r2SCAN+U gives the (001) surface plane of Ba2FeO3F [P4/nmm, tetragonal] (outermost layer F, subsurface Ba, from the bulk band edges) an electron affinity of 1.01 eV.
r²SCAN predicts that the (1-21) surface of Cu4NiSi2S7 [P1] (ending in 5 S (out of 7 S) over Cu4NiSi2, from the bulk band edges) has an ionization potential (IP) of 5.32 eV.
r²SCAN gives the (111) surface plane of TbMgCo4 [F-43m, cubic] (outermost layer Tb, subsurface 3 Co) a WF of 2.32 eV.
r²SCAN predicts that the (110) surface plane of lithiowodginite (LiTa3O8) (outermost layer O, subsurface O, from the bulk band edges) has an electron affinity of 5.39 eV.
r²SCAN gives the (20-1) surface plane of NiCr2S4 [C2/m, monoclinic] (outermost layer S, subsurface Cr, from the bulk band edges) an ionization potential (IP) of 5.66 eV.
r²SCAN predicts that the (001) surface plane of La2Ag3Ga [Pmm2, orthorhombic] (outermost layer La, subsurface Ag) has a WF of 2.60 eV.
r²SCAN gives the (010) surface plane of PdAuF5 [P-1, triclinic] (outermost layer half a layer of Au, subsurface F, from the bulk band edges) an ionization potential (IP) of 6.86 eV.
HSE gives tantalum on the hafnium site complexed with a zirconium vacancy in HfZrO4 [Pc, monoclinic] (an ordered alloy) (remark: some electrons of Ta_Hf–v_Zr(-7) may be the host's own; Ta_Hf–v_Zr(-7) may not be converged; Ta_Hf–v_Zr can rearrange into a lower defect) a (−4/−7) thermodynamic transition level above the valence band edge of 5.56 eV and a (−4/−7) thermodynamic transition level below the conduction band edge of 0.03 eV.